Calculated properties

| Formula | Symmetry | Case | Functional | Remark | Result |
|---|---|---|---|---|---|
| YSc5S6 | C2/m | - | HSE06 | doubtful: it includes the strain energy of another functional's geometry | formation energy -2.05 eV per atom |
| YScAgZn | F-43m | (110) surface, film 9.8 angstroms in thickness | r²SCAN | - | mean distance to the nearest neighbour 2.878 Å; distance between the film's outermost nuclei 7.794 Å; shortest distance between two atoms 2.846 Å |
| Nb10Mo | C2/m | (001) surface, film 12.3 angstroms in thickness | HSE06 | - | density of states within about 0.2 eV of the Fermi level 0.964 states/eV per atom |
| DyTlSe2 | R-3m | (11-20) surface, film 4.1 angstroms in thickness | PBEsol | - | electron affinity 5.02 eV |
| Ca4AuZn | P4/mmm | (101) surface, film 10.5 angstroms in thickness | HSE06 | - | density of states within about 0.2 eV of the Fermi level 0.792 states/eV per atom |
| Cs2GeBr4ClI | I4mm | - | r²SCAN | - | density 4.149 g/cm³; mean distance to the nearest neighbour 2.789 Å; lattice constant a 7.819 Å; lattice constant c 10.74 Å; mean distance from Cl to its nearest neighbour 2.300 Å; mean distance from Br to its nearest neighbour 2.514 Å |
| TiCoNiCu | Pmmm | - | r²SCAN | - | lattice constant a 3.338 Å; lattice constant b 3.636 Å; lattice constant c 3.815 Å |
| Mo2V3Co | R-3m | - | PET-OMat-S (machine-learned potential) | - | bulk modulus 205 GPa |
| Sc2HfInC | P4/mmm | neutral In-on-Sc antisite, calculated in a cell of 30 atoms | PBEsol | - | density of states within about 0.4 eV of the Fermi level 0.409 states/eV per atom |
| EuCrO3 | Pnma | (100) surface, film 8.1 angstroms in thickness | r²SCAN | not the ground state | surface energy 1.43 J/m² |
| Mg3HgTe4 | P-43m | substitutional P on the Te site, 1/16 substitution | SCAN+rVV10 | - | theoretical widest gap near the Fermi level 1.315 eV; theoretical gap between filled and empty levels 0.000 eV |
| HfRh2Al5 | I4/mmm | (100) surface, 10.1 Å film | PBEsol | - | work function 4.60 eV |
| Ti4Pt3 | R-3 | - | r²SCAN | - | lattice constant a 12.03 Å; lattice constant c 5.307 Å |
| NbCr7 | C2/m | - | HSEsol | - | theoretical band gap 0.00 eV |
| PtSnMoS6 | P312 | - | LDA | doubtful: the gap is so narrow that the bands may be inverted | mean electron effective mass 0.69 electron masses |
| In3GaAs3Sb | Pmm2 | neutral In-site vacancy (next to 3 As and 1 Sb), 32-atom supercell, referenced to the pure elements | BLYP | doubtful: it includes the strain energy of another functional's geometry | formation energy 0.86 eV |
| HfNbPt2Ge2 | Pmn2_1 | - | mBEEF | - | density of states within about 0.4 eV of the Fermi level 0.456 states/eV per atom |
| FeNi5 | P4/mmm | (110) surface, film 3.5 angstroms in thickness | PBEsol | - | work function 5.00 eV |
| Ga2SeS | R3m | - | HSE06@PBE | - | theoretical widest gap near the Fermi level 2.080 eV; theoretical gap between filled and empty levels 2.080 eV |
| scheelite-type SrWO4 | - | substitutional Hf on the W site, dopant: Hf, 25% | LDA | doubtful: the cells may differ in a second way, such as a distortion that only some of them made, so their differences needn't come from the stated change | largest spin moment on one atom 0.512 μB |
| Ta3Cu2AuZn6 | Cmmm | - | HSE06 | - | density of states within about 0.4 eV of the Fermi level 0.299 states/eV per atom; energy of mixing from TaCuZn2 and TaAuZn2 in the P4/mmm structure -5.212 meV/atom |
| Ti5S4 | I4/m | Se substituting for S, 1 in 12 | r²SCAN | - | lattice constant a 9.409 Å; lattice constant c 3.375 Å; mean distance from the doped site to its 6 nearest neighbours 2.599 Å; change in volume per atom 0.870 % |
| BaNi2Si | - | (100) film, about 10 Å thick, with La for the outermost Ba | PBEsol | - | mean distance to the nearest neighbour 2.450 Å; height between the outermost atoms 8.262 Å; distance from a replaced site to the nearest atom of the rest of the film 2.622 Å |
| NbRu2Al | Fm-3m | - | revTPSS | - | density of states within about 0.4 eV of the Fermi level 0.116 states/eV per atom |
| Ca2MgPd2 | Immm | - | SCAN+rVV10 | - | density of states within about 0.2 eV of the Fermi level 0.402 states/eV per atom |
| CuAuInAlTe4 | C2 | - | LC-ωPBE | - | volume 28.9 Å³ per atom |
| Ta6WMo5 | Immm | substitutional Sc on the Ta site (next to 7 Mo and 1 W), dopant: Sc, 8.33% | HSE06 | - | density of states within about 0.4 eV of the Fermi level 0.733 states/eV per atom |
| Sc2TiNbGe2 | P-4m2 | - | PBEsol+DMFT | - | largest lasting moment of a d shell in the paramagnet 0.149 μB; largest instantaneous moment of a d shell 1.743 μB; mass enhancement of the quasiparticles 1.063 |
| CaGeO3 perovskite | Pnma | - | HSE06 | - | theoretical smallest direct gap 3.986 eV |
| Mg3CdO4 | Pmn2_1 | substitutional Ca on the Mg site (site 2 of 2), 1/12 substitution | LDA | - | theoretical widest gap near the Fermi level 1.967 eV; theoretical gap between filled and empty levels 1.967 eV |
| Sn2GeTe4 | C2/m | - | LDA | - | volume 29.9 Å³ per atom |
| Li2MgZnN2 | R3m | neutral Zn-on-N antisite (next to 4 Li, 3 Mg and 1 Zn), 24-atom supercell, referenced to the pure elements | vdW-DF-cx | doubtful: it includes the strain energy of another functional's geometry | formation energy 7.82 eV |